| Formula | Symmetry | Case | Method | Remark | Heat of solution of Ge from bulk germanium [eV] |
|---|---|---|---|---|---|
| Ta2N | P-31m | interstitial Ge | RPBE on r2SCAN geometries | not checked against measurements; a lower, disordered structure isn't counted; it pushes an atom of N off its site | 5.27 |